First-principles data

* Fr4CrTe4 (I-42m): r²SCAN+rVV10 formation energy per atom -0.90 eV per atom
* CsAg2Sc3Se6 (C2/m): r²SCAN+rVV10 formation energy per atom -1.49 eV per atom
* Cu2ZnO4 (I41/amd): DFT-r2SCAN formation energy per atom -0.90 eV per atom
* TlSr2NdCu2O7 (Pmm2): DFT-r2SCAN formation energy per atom -2.07 eV per atom
* KTl2VCl5 (Immm): r²SCAN+U+rVV10 formation energy per atom -1.52 eV per atom
* Sr8PdPt2 (C2/m): DFT-r2SCAN formation energy per atom -0.51 eV per atom
* Ba2MgAu6Si (R-3m): DFT-r2SCAN formation energy per atom -0.59 eV per atom
* AuRhSnSe3 (Cmcm): DFT-r2SCAN formation energy per atom -0.35 eV per atom
* LaRuP2 (P21/m): DFT-r2SCAN formation energy per atom -1.15 eV per atom
* hexagonal Laves phase ZrOs2: DFT-r2SCAN formation energy per atom -0.43 eV per atom
* LaPd2AsP (P4/nmm): DFT-r2SCAN formation energy per atom -1.03 eV per atom
* SrNi3Rh4O12 (Im-3): r²SCAN+U formation energy per atom -1.25 eV per atom
* Ce5Ge3C (Pm): DFT-r2SCAN formation energy per atom -0.72 eV per atom
* CsYHgI6 (C2): r²SCAN+rVV10 formation energy per atom -1.18 eV per atom
* C12H12F12 (P-1): r²SCAN+rVV10 formation energy per atom -0.89 eV per atom
* KCoCrSe3 (P21/m): DFT-r2SCAN formation energy per atom -0.85 eV per atom
* RbPbCuF6 (Imma): DFT-r2SCAN formation energy per atom -2.31 eV per atom
* Tl3Ce3PaSe8 (R-3m): r²SCAN+rVV10 formation energy per atom -1.57 eV per atom
* La3WC3 (Cmcm): DFT-r2SCAN formation energy per atom -0.26 eV per atom
* Mg2GaNbN4 (Pmn21): DFT-r2SCAN formation energy per atom -1.03 eV per atom
* Mg3Pd2In2 (R-3m): DFT-r2SCAN formation energy per atom -0.50 eV per atom
* EuBi3O4Cl3 (I4mm): r²SCAN+rVV10 formation energy per atom -1.87 eV per atom
* HfCuGa5 (P4/mmm): DFT-r2SCAN formation energy per atom -0.19 eV per atom
* Ti4Ir5Al (P4/mmm): DFT-r2SCAN formation energy per atom -0.90 eV per atom
* Cs2Mg3H8 (C2/m): DFT-r2SCAN formation energy per atom -0.29 eV per atom
* Cu3Ag2Ga8 (P2/m): DFT-r2SCAN formation energy per atom 0.01 eV per atom
* RaCa2MgSi2O8 (P-3): DFT-r2SCAN formation energy per atom -3.24 eV per atom
* AgAuSn2 (R3m): DFT-r2SCAN formation energy per atom 0.04 eV per atom
* Ni4Au2Sn7 (C2/m): DFT-r2SCAN formation energy per atom -0.16 eV per atom
* LaMgAgSn2 (I-4m2): DFT-r2SCAN formation energy per atom -0.50 eV per atom
* CrFe6Al5 (Cmmm): DFT-r2SCAN formation energy per atom -0.11 eV per atom
* YAu8In2 (C2/m): DFT-r2SCAN formation energy per atom -0.35 eV per atom